Computed values

formula & system & method & remark & initial-state O 1s core-level binding energy shift relative to the O average in the defect-free film [eV] & initial-state O 1s core-level shift (CLS) from the same atom's binding energy in the pristine structure [eV] \\
\hline
amorphous InGaZnO4 of low density (4.75 g/cm³) & O atom (bonded to 2 In and 1 Zn; 3.81 Å from the defect) at an O vacancy (charge 0; the missing O was bonded to 2 In, 1 Ga and 1 Zn; nearest metals Ga at 2.0 Å, Zn at 2.5 Å, In at 2.6 Å, In at 2.9 Å and Zn at 3.3 Å) & DFT-r2SCAN & not checked against measurements; a learned potential made the glass; with the core hole its sign may differ & 0.00 & 0.14 \\